Simulation summary

crystal	space group	system	functional	specific surface energy [J m⁻²]
Sc5AsTe5	C2/m	(001) surface, ending in half a plane of Te over Te and Sc	r2SCAN+rVV10	0.69